Computed values

r²SCAN predicts that FeBaAsO (space group P4/nmm) has an interband part of Im ε(ω) at a photon energy of 0.5 eV of 5.6, an interband part of Im ε(ω) at a photon energy of 0.75 eV of 7.4, an interband part of Im ε(ω) at a photon energy of 1 eV of 9.2, an interband part of Im ε(ω) at a photon energy of 1.25 eV of 7.1, an interband part of Im ε(ω) at a photon energy of 1.5 eV of 7.2 and an interband part of Im ε(ω) at a photon energy of 2 eV of 4.1.

r²SCAN predicts that Ta2WCu (space group P4/mmm) has an interband part of Im ε(ω) at a photon energy of 3 eV of 18 and an interband part of Im ε(ω) at a photon energy of 5 eV of 14.